DFT results

## CuNiTe (F$\bar{4}$3m), (001)-plane biaxial strain: -1%
rMS-RPBEl results
N(E) within ~0.2 eV of E$_F$: 0.496 states/eV per atom
average band velocity magnitude at E$_F$: 6.159 10⁵ m/s
strain energy per atom: 1.343 meV per atom
average in-plane stress (σ$_{xx}$ + σ$_{yy}$)/2 (tensile > 0): -0.981 GPa

## AlTi$_4$Mg$_3$ (P4/mmm)
mBEEF results
atomic volume: 17.8 Å^3/atom